Within RPBE//rev-vdW-DF2, the elementary step CH$_{3}$CH* + * → CH$_{2}$CH* + H* on C54-TiSi$_{2}$(111) with Si termination is found to have an activation energy from the adsorbed reactant of 0.73 eV.
the decomposition step of surface-bound cyclic CH$_{2}$CH$_{2}$CH$_{2}$CH$_{2}$CH$_{2}$CH to cyclic CH$_{2}$CH$_{2}$CH$_{2}$CH$_{2}$CHCH plus adsorbed H on Cu(111) was studied in rev-vdW-DF2 (remark: this method missed its lab check), where its activation energy from the adsorbed reactant equals 0.82 eV.
the reaction cyclo[CH2CH2CH2CHCHCH]* → chd* + H* on Al-terminated Al3Ti(110) (chd: 1,3-cyclohexadiene) was studied in RPBE//rev-vdW-DF2, where its activation energy from the adsorbed reactant equals 1.44 eV.
Within RPBE//rev-vdW-DF2, the reaction Ni(Me-amd)* → Ni* + Me-amd* on Al/Ni-terminated NiAl(110) precovered with 12.8 Al per nm² (0.94 nm² cell, Me-amd: N,N'-dimethylacetamidinate) (remark: the surface itself rearranges; the top lies below the separated reactants or products) is found to have an activation energy from the adsorbed reactant of 0.15 eV, an E$_{TS}$ − E(separately adsorbed products) of -0.07 eV and a transition-state destabilisation relative to the clean surface, both energies referenced to the gas (positive = less stable) of -2.60 eV.
I–Si bond scission of SiI* to I* + Si* over the Si termination of tetragonal WSi$_{2}$(112) was studied in rev-vdW-DF2 (remark: this method missed its lab check), where its activation energy from the adsorbed reactant equals 0.04 eV.
the reaction ring-C6* → chain-C6* on Si-terminated tetragonal MoSi2(112) (chain-C6: a chain of bare carbon atoms, ring-C6: a ring of bare carbon atoms) was studied in optB88-vdW//rev-vdW-DF2 (remark: the same calculation in rev-vdW-DF2 missed its lab check; a pose that displaces a surface atom is lower; the surface itself rearranges), where its activation energy from the adsorbed reactant equals 0.83 eV.
Within RPBE//rev-vdW-DF2, the reaction Ti(NH)Br3* → TiBr3* + NH* on N/Ti-terminated TiN(100) is found to have an activation energy from the adsorbed reactant of 2.52 eV.
scission of chemisorbed CH$_{3}$CH$_{2}$CH$_{2}$C into adsorbed CH$_{3}$CH$_{2}$CHC and adsorbed H on CsCl-type RuSi(110) with Ru/Si termination was studied in r2SCAN+rVV10//rev-vdW-DF2 (remark: the same calculation in rev-vdW-DF2 missed its lab check), where its activation energy from the adsorbed reactant equals 0.28 eV.
the transfer of SiCl$_{2}$ from adsorbed cyclo[C(CH$_{2}$CH$_{3}$)(SiCl$_{2}$)CHCHCHCH] to the Si-terminated (111) face of CoSi$_{2}$ to leave an adsorbed EtCp ligand was studied in rev-vdW-DF2 (remark: this method missed its lab check), where its activation energy from the adsorbed reactant equals 0.76 eV.
Within RPBE//rev-vdW-DF2, the elementary step CCCHCO* + * → CHCO* + C2* on Mo(110) is found to have an activation energy from the adsorbed reactant of 0.75 eV.
Within r2SCAN+rVV10//rev-vdW-DF2, the elementary step SiFI* → SiF* + I* on the Si-terminated (011) surface of IrSi (axes b < a < c) (remark: the same calculation in rev-vdW-DF2 missed its lab check; the saddle has no imaginary mode on a rigid slab) is found to have an activation energy from the adsorbed reactant of 0.54 eV.
Within optB88-vdW//rev-vdW-DF2, CH$_{2}$CHCHC(ads) → CHCHCHC(ads) + H(ads) on Al-terminated RuAl(100) (remark: the same calculation in rev-vdW-DF2 missed its lab check) is found to have an activation energy from the adsorbed reactant of 1.30 eV.